First-principles data

According to TM, a neutral Mo-on-Cr antisite in MoCr2 [Fd-3m] (24-atom cell) has a density of states within about 0.4 eV of the Fermi level of 1.259 states/eV per atom. According to DFT-PBEsol, cubic BaFeO<sub>3</sub> [No. 221] has a density of states within about 0.4 eV of the Fermi level of 0.248 states/eV per atom, a spin polarisation near the Fermi level of -24.01 % and a largest spin moment on one atom of 2.779 μB. According to DFT (LDA), C substituting for N in Zr4PN2 [Cmcm] (1 in 8) has a density of states within about 0.4 eV of the Fermi level of 0.449 states/eV per atom. According to LDA+SOC, Cu [No. 225] has a density of states within about 0.4 eV of the Fermi level of 0.296 states/eV per atom. According to BEEF-vdW, a neutral Ta vacancy in TaRuCo2 [I4/mmm] (32-atom cell) has a density of states within about 0.4 eV of the Fermi level of 1.280 states/eV per atom. According to DFT-PBEsol, neutral V<sub>W</sub> (site 2 of 2) in Ta<sub>4</sub>W<sub>3</sub>Mo [No. 47] (cell size N<sub>atoms</sub> = 32) (remark: doubtful: the average over energy may be far from the value at the Fermi level itself, and can even change the other way) has a density of states within about 0.4 eV of the Fermi level of 0.821 states/eV per atom. According to DFT-PBEsol, Zr<sub>5</sub>Pb<sub>3</sub>S [No. 193] has a density of states within about 0.4 eV of the Fermi level of 0.553 states/eV per atom. At the DFT-PBEsol level, Cd<sub>Ti</sub> in A15 Ti<sub>3</sub>Pt (4.17% Cd-doped) shows a density of states within about 0.4 eV of the Fermi level of 1.143 states/eV per atom. At the DFT-HSE06 level, a neutral Ni vacancy in TiNi2Si2 [I4/mmm] (25-atom cell) shows a density of states within about 0.4 eV of the Fermi level of 0.453 states/eV per atom. According to r²SCAN+rVV10, a neutral Cu-on-Ga antisite (site 3 of 3) in Ca2Ni3CuGa4 [P-4m2] (30-atom cell) has a density of states within about 0.4 eV of the Fermi level of 0.495 states/eV per atom. At the vdW-DF2 level, Ca6Mg3Cu11AuGa9 [C222] shows a density of states within about 0.4 eV of the Fermi level of 0.484 states/eV per atom. According to DFT-HSE06, a neutral N interstitial in HgSb2 [P-3m1] (27-atom cell) has a density of states within about 0.4 eV of the Fermi level of 0.252 states/eV per atom.